DFT results

Crystal  Symmetry  Theory  Result
VMo2  C2/m, #12  r2SCAN  nearest neighbours (Mo–Mo) 2.64 Å; nearest neighbours (V–Mo) 2.65 Å
HfNiPdZn  I-4m2  r2SCAN  nearest neighbours (Hf–Ni) 2.72 Å; nearest neighbours (Hf–Pd) 2.72 Å; nearest neighbours (Ni–Zn) 2.72 Å